Computed values

Calculations on the Al4Co2Ru3Ta (010) surface (Amm2) (8.4 Å thick film) with PBEsol yield an average nearest-neighbor distance ⟨dNN⟩ of 2.512 Å, a film thickness measured between the outermost atomic centers of 6.447 Å and a minimum interatomic distance of 2.444 Å.